crystal, case, theory, remark, result
amorphous indium gallium zinc oxide with an atomic ratio of In:Ga:Zn = 4:1:1, "O atom (neighbours In at 2.10 Å (which has 4 O), In at 2.11 Å (5 O), In at 2.11 Å (5 O); 2.68 Å from the defect) at an O vacancy holding one H (charge -1; as H on metal; the missing O was bonded to 4 In; nearest metals In at 1.8 Å, In at 2.1 Å, In at 2.5 Å, In at 2.5 Å and Ga at 3.4 Å)", LAK on r2SCAN geometries, "such values missed their lab check; a learned potential made the glass; it may ionize in a larger cell; metals trap two of the electrons, and in HSE06 such forms are almost never as stable as charge +1", quadrupole coupling C_Q of ¹⁷O 4.54 MHz; field-gradient asymmetry η 0.22
amorphous In-Zn oxide (In:Zn = 2:1), "O atom (bonded to 3 In and 1 Zn at 2.10 to 2.30 Å), defect-free, quenched sample 7", r²SCAN, such values missed their lab check; a learned potential made the glass, quadrupole coupling C_Q of ¹⁷O 1.37 MHz; field-gradient asymmetry η 0.63
"indium gallium oxide (amorphous, 1 In per 5 Ga)", "O atom (bonded to 2 In and 2 Ga; 3.66 Å from the defect) at an O vacancy with one H 2.2 Å away (charge -1; as H on metal; the missing O was bonded to 3 Ga; the metals nearest to the vacant site are Ga at 1.5 Å, Ga at 1.6 Å, Ga at 2.2 Å, In at 3.2 Å and Ga at 3.4 Å)", r²SCAN, "such values missed their lab check; a learned potential made the glass; metals trap two of the electrons, and in HSE06 such forms are almost never as stable as charge +1", quadrupole coupling C_Q of ¹⁷O -2.05 MHz; field-gradient asymmetry η 0.86
"gallium zinc oxide (amorphous, 1 Ga per 1 Zn)", "O atom (bonded to 2 Ga and 1 Zn; 3.08 Å from the defect) at an O vacancy (charge +2; the missing O was bonded to 1 Ga and 2 Zn; nearest metals Ga at 2.3 Å, Zn at 2.4 Å, Zn at 2.9 Å, Ga at 2.9 Å and Ga at 3.1 Å)", HSE06 on r2SCAN geometries, such values missed their lab check; a learned potential made the glass, quadrupole coupling C_Q of ¹⁷O 6.53 MHz